DFT results

HSE run on Sn₆Cu₃Co(001) (P2₁/c, no. 14), 9.1 Å thin film finished: calculated bandgap energy = 0.00 eV